α-Ti, biaxially strained by +1.5% in the (0001) plane
functional: r2SCAN
frequency of the lowest Γ-point optical mode (negative values denote imaginary frequencies): 151.5 cm-1